NaNbO3 in Pm-3m by DFT-r2SCAN → principal EFG component Vzz at the Na site 0.00 ×10²¹ V/m², principal EFG component Vzz at the Nb site 0.00 ×10²¹ V/m², principal EFG component Vzz at the O site 0.80 ×10²¹ V/m², ηQ(O) 0.00, O NQCC (absolute value) 0.497 MHz, highest zero-field quadrupole resonance frequency of the O nuclei 0.149 MHz
C8H2O4Cl4 in P21/c by r²SCAN+rVV10 → electron DOS mass mde 11 m_e, CB effective density of states at 300 K 9.7e+20 per cm³, CB1–CB2 separation 0.00 eV, mh* 5.3 m_e, hole density-of-states effective mass 11 m_e, effective DOS Nv (T = 300 K) 9.5e+20 per cm³
AcB2O6Sc in R-3 by r²SCAN+SOC → spin-orbit-induced spin splitting in the valence band 0.00 meV, spin-splitting coefficient αVB 0.00 eV Å, CB spin splitting 0.00 meV, conduction-band spin-splitting coefficient α 0.00 eV Å
lanthanum tin selenide (La2SnSe5) in Pbam by DFT-HSE06 → calculated SOC-corrected band gap 0.00 eV [experiment: La2SnSe5 (phase not stated): optical gap = 1.65 eV]
tantalum cobalt boride (TaCo2B) in P21/c by DFT-r2SCAN → plasma energy 1.02 eV, root-mean-square Fermi velocity 1.16 ×10⁵ m/s, bulk resistivity × electron mean free path 59.6 ×10⁻¹⁶ Ω m², minimum unscreened plasma frequency 0.94 eV, plasma frequency along the direction where it is highest 1.07 eV, product of bulk resistivity and mean free path (ρ0λ) along the optimal axis 54.0 ×10⁻¹⁶ Ω m²
potassium mercury iron chloride (KHg2FeCl8) in P-1 by DFT-HSE06 → calculated lowest direct bandgap 2.87 eV, calculated SOC-corrected band gap 2.82 eV
Y-Nb-Sn compound YNb6Sn6 in P6/mmm by DFT-r2SCAN → average Bader charge of Y 1.60 e, average Bader charge of Nb 0.48 e, average Bader charge of Sn -0.75 e
lanthanum zinc silicide (LaZnSi2) in I41/amd by DFT-r2SCAN → plasma energy 3.39 eV, root-mean-square Fermi velocity 5.42 ×10⁵ m/s, bulk resistivity × electron mean free path 24.9 ×10⁻¹⁶ Ω m², minimum unscreened plasma frequency 2.56 eV, plasma frequency along the direction where it is highest 3.74 eV, product of bulk resistivity and mean free path (ρ0λ) along the optimal axis 21.1 ×10⁻¹⁶ Ω m²
cesium potassium thallium bromide (Cs3KTl2Br6) in C2/m by DFT-HSE06 → calculated electronic band gap 4.41 eV
Ce2Co12P7 in P-6 by DFT-r2SCAN → per-atom electron population of the occupied Ce(5d) states 2.9, Ce 5d-band center vs. EF (occupied states) -3.62 eV, per-atom electron population of the occupied Ce(4f) states 1.1, Ce 4f-band center vs. EF (occupied states) -1.22 eV, per-atom electron population of the occupied Co(3d) states 7.9, Co 3d-band center vs. EF (occupied states) -2.26 eV
Co-Pt-Cu compound CoPt6Cu in Fm-3m by DFT-r2SCAN → V/N 14.4 Å3/atom
C15H13N5O2 in Pc by r²SCAN+rVV10 → average electron effective mass 4.70 m_e
V-Cr-Al compound V5Cr4Al in P4/mmm by DFT-r2SCAN → magnetic moment 0.00 μ_B/atom
cesium lithium iron sulfide (CsLiFeS2) in Cmme by DFT-r2SCAN → Pugh ratio (K/G) 1.53, longitudinal speed of sound 3.96 km/s, shear wave velocity 2.34 km/s, mean sound velocity vm 2.60 km/s, Debye temperature θD 271 K, minimum lattice thermal conductivity κ_min 0.59 W/m·K
dysprosium copper germanide (Dy3Cu4Ge4) in Immm by DFT-r2SCAN → small-sphere absorption in water over the 400–700 nm range 12 μm²/μm³, small-sphere absorption in water over the 700–1350 nm range 5.1 μm²/μm³
lanthanum manganese ruthenium carbide (LaMnRuC2) in I-4m2 by DFT-r2SCAN → principal EFG component Vzz at the C site -0.44 ×10²¹ V/m², ηQ(C) 0.86
AsBaPt2Sb in P21/m by DFT-r2SCAN → calculated density 10.6 g/cm^3
barium nickel oxide (BaNi4O8) in R-3m by r²SCAN+U → in-plane (ab) hole effective mass 2.8 m_e, hole effective mass along the c axis 22 m_e
Li-Zr-Ir compound LiZr3Ir4 in I4/mmm by DFT-r2SCAN → small-sphere absorption in water over the 400–700 nm range 14 μm²/μm³, small-sphere absorption in water over the 700–1350 nm range 4.3 μm²/μm³
F6GaGeTl in C2 by DFT-r2SCAN → average Bader charge of Tl 0.92 e, average Bader charge of Ga 2.18 e, average Bader charge of Ge 1.54 e, average Bader charge of F -0.77 e
MgCdS2 in I-42d by DFT-r2SCAN → average Bader charge of Mg 1.68 e, average Bader charge of Cd 0.94 e, average Bader charge of S -1.31 e
AgZnAl in P3m1 by DFT-r2SCAN → hyperbolic bandwidth 0.00 eV, avg. Im ε_inter for λ from 800 to 2500 nm 61
C12H11Br2HgN3O2 in P-1 by r²SCAN+rVV10 → average Bader volume per Hg atom 24.0 Å^3, average Bader volume per C atom 9.3 Å^3, average Bader volume per O atom 16.2 Å^3, average Bader volume per N atom 13.8 Å^3, average Bader volume per H atom 6.2 Å^3, average Bader volume per Br atom 38.0 Å^3
Lu2CBr2 in P-3m1 by r²SCAN+SOC → spin-orbit-induced spin splitting in the valence band 0.00 meV, spin-splitting coefficient αVB 0.00 eV Å, CB spin splitting 0.00 meV, conduction-band spin-splitting coefficient α 0.00 eV Å
Y-Hf-Ag compound Y2HfAg in P4/mmm by DFT-r2SCAN → elastic constant C11 120 GPa, elastic constant C12 25.6 GPa, elastic constant C13 55.7 GPa, elastic constant C33 98.5 GPa, elastic constant C44 46.0 GPa, elastic constant C66 20.3 GPa
NiCoVS4 in Imma by DFT-r2SCAN → partial DOS of Ni 3d states at EF per eV and Ni atom 1.06, partial DOS of Co 3d states at EF per eV and Co atom 0.96, partial DOS of V 3d states at EF per eV and V atom 0.91, partial DOS of S 3p states at EF per eV and S atom 0.34
F8H2IrNa2 in C2/m by DFT-HSE06 → magnitude of the largest Ir magnetic moment within atomic spheres 0.54 μ_B
hafnium ruthenium telluride (Hf8RuTe6) in Pmmn by DFT-r2SCAN → shear modulus μ 38.8 GPa, modulus of elasticity in tension 97.1 GPa, lateral contraction ratio ν 0.25, calculated density 10 g/cm^3, bulk modulus 64.3 GPa, elastic anisotropy index Aᵁ 0.28
C7H9ClN4O4S in P-1 by r²SCAN+rVV10 shifted to the HSE06 gap → zero-frequency electronic refractive index 1.91, clamped-ion dielectric permittivity ε(∞) 3.65, n at 589 nm 2.06, static electronic birefringence 0.680, optical birefringence at 589 nm 0.971, optical absorption edge at 1 μm⁻¹ (direct transitions only) 2.85 eV
BrCl5Ru2 in Pmmn by r²SCAN+rVV10 → partial DOS of Ru 4d states at EF per eV and Ru atom 1.42, partial DOS of Br 4p states at EF per eV and Br atom 0.38, partial DOS of Cl 3p states at EF per eV and Cl atom 0.27
Li2SrTiS4 in I-42m by DFT-r2SCAN → minimum Ti–S interatomic distance 2.27 angstrom, minimum Li–S interatomic distance 2.48 angstrom, minimum Sr–S interatomic distance 3.09 angstrom
calcium iridium copper germanide (Ca2Ir4CuGe3) in P-4m2 by DFT-r2SCAN → minimum Ir–Ge interatomic distance 2.41 angstrom, minimum Ir–Cu interatomic distance 2.48 angstrom, minimum Ca–Ir interatomic distance 3.15 angstrom